formula & system & functional & remark & out-of-plane IR intensity per cell [km/mol] \\
\hline
hydroxylated α-cristobalite SiO$_2$(101) (single silanols, 4.9 OH/nm²) & band of the bend of CH bonded to two C and Ru (mixed with the skeletal bend at CH bonded to two C and Ru; the 6th highest in wavenumber of 6 such; 5 modes per cell) at the reacting site after the step O-H* + RuCpEt(CO)2 → O-Ru(C5H5)(CO)2* + C2H6, 1.6 nm² cell & r²SCAN+rVV10 & not checked against measurements; the product may have lower forms & 14 \\
Si(001)-(2×1):H surface (termination intact outside the sites involved) & band of the antisymmetric Si-H stretch of SiH3 bonded to C (mixed with the antisymmetric Si-H stretch of SiH3 bonded to Si; one mode per cell) at the reacting site after the step Si2H6(g) → SiH3* + SiH3* (at the two atoms of one dimer (bare Si and bare C)), 2.4 nm² cell & rev-vdW-DF2 & not checked against measurements; the product may have lower forms & 0.1 \\